| formula | symmetry | system | theory | remark | result |
|---|---|---|---|---|---|
| gaseous GaMe2(NEtMe) | - | name: (ethylmethylamido)dimethylgallium | ωB97X-D3(BJ) | - | zero-point energy 4.981 eV |
| 2×1 reconstruction of the clean Si(001) surface | - | reaction H2S(g) → SH* + H* (dissociative adsorption) at the two atoms of one dimer (bare Si and bare Si), A = 2.36 nm² per surface cell | RPBE//r²SCAN+rVV10 | r2SCAN+rVV10 missed its lab check on barriers | activation barrier (from the adsorbed state) 0.18 eV; transition-state energy (relative to the separated reactants) -0.32 eV; reverse barrier 1.70 eV |
| oxygen vacancy in amorphous In–Ga–O (In:Ga = 2:1) | - | 180-atom supercell, sample 4, EF at the CBM, referenced to ½O₂ | HISS | a learned potential made the glass; not checked against measurements | formation energy at the most stable site (charge +2) 2.38 eV; formation energy at the most stable site (charge 0) 3.09 eV |
| oxygen vacancy with incorporated fluorine near the interface between amorphous Al₂O₃ and the amorphous InGaZn₄O₇ beneath it | - | 0.2 angstroms inside the Al₂O₃ (amorphous) from interface 1 | r2SCAN | one site in one model; a nearby site is lower; a lower state of another sort isn't counted; not checked against measurements | binding energy (positive if bound) relative to a free F atom (charge +1 before and after) 6.27 eV |
| α-cristobalite SiO₂(101) surface with 4.9 single silanol groups per nm² | - | band of the antisymmetric Mo-Cl stretch of Cl bonded to Mo (the lower in wavenumber of 2 such; one mode per cell) at the reacting site before the step O-MoCl4* + H2O + H2O → O-MoCl3(OH)* + HCl + H2O (earlier: MoCl5 binds at O-H and loses Cl as HCl), in-plane cell area of 1.6 nm² | r²SCAN+rVV10 | such values missed their lab check in r2SCAN+rVV10; less sure, as it couples to atoms that were held | harmonic wavenumber 376 cm-1 |
| AlMe2(OiPr) adsorbed on fluorinated β-Ga2O3(010), with 2.9 terminal F and 8.7 bridging F per nm² | - | coverage 0.73 per nm², reacted: split into AlC4H10O (on F and Ga) and CH3 (on Ga), 1 Al-C bond opened | rev-vdW-DF2//r²SCAN+rVV10 | not checked against measurements; counts from the monomer, though the vapour can be largely dimers; the surface is metastable, as it has a lower form; other products may be lower | reactive adsorption energy from the gas (negative if exothermic) -3.76 eV |
| fluorosilicate glass (SiOF) with 7% F (modelled as Si36F8O68) | - | reaction Si-F + HCl → Si-Cl + HF of one molecule with one Si-F bond, at one 1.58 Å bond picked for a low transition state, with the attacked Si bonded to F at 1.58, O at 1.60, O at 1.61 and O at 1.61 Å, and the leaving F to 1 Si, with the molecule beside it, before it reacts | r²SCAN+rVV10 | the glass is a bond-switching model | distance from the attacked Si to the leaving F 1.60 Å; distance from the attacked Si to the molecule's Cl 4.69 Å; distance from the molecule's Cl to the transferred H 1.29 Å; distance from the leaving F to the transferred H 1.95 Å |
| ZrSi | Cmcm | 0.2 at.% excess Si | PBEsol + transition-state theory with r²SCAN vibrations | the same calculation in r2SCAN missed its lab check on diffusion in compounds; a lower path may exist | Arrhenius activation energy at 300 °C of the net-transport (not tracer) diffusivity of Si (along b) 4.07 eV; log10 of the net-transport (not tracer) diffusivity of Si in cm²/s at 100 °C (along b) -60.2; log10 of the net-transport (not tracer) diffusivity of Si in cm²/s at 300 °C (along b) -41.0; log10 of the net-transport (not tracer) diffusivity of Si in cm²/s at 400 °C (along b) -35.7 |